β-Si3N4(0001) slab terminated by 6.0 NH2 and 6.0 NH per square nanometer of surface, surface N atom (bonded to 2 H and Si, and to Al of the adsorbate; donating an H bond to N; level with the adsorbate-free surface's top heavy atom) beside intact adsorbed AlMe3, coverage 0.67 per nm²; HSE06 ΔSCF on r2SCAN+rVV10 geometries (remark: its lab check passed, but had no case like this); EB(N 1s) (adsorbate-free surface E_vac = 0, calibrated to one experimental line) 402.73 eV; N 1s core-level shift with respect to the substrate line 2.29 eV